Simulation summary

| formula | space group | functional | result |
|---|---|---|---|
| triclinic PdTeCl₂ | P1̄ | rev-vdW-DF2 | theoretical density 5.28 g/cm3; signed distance to the hull of all other phases (positive above) -10 meV/atom |
| rhombohedral RbInO₂ | R3̄m | DFT-r2SCAN | ΔH_f -1.74 eV per atom |
| orthorhombic Rh₂ZrSi | Pnma | DFT-r2SCAN | magnetic moment per atom 0.00 Bohr magnetons per atom |
| triclinic Mn₅Cr₄O₁₂ | P1̄ | Boltzmann equation in r2SCAN+U | mean phonon Γ/ω at room temperature (r2SCAN+U BTE) 1.03 % |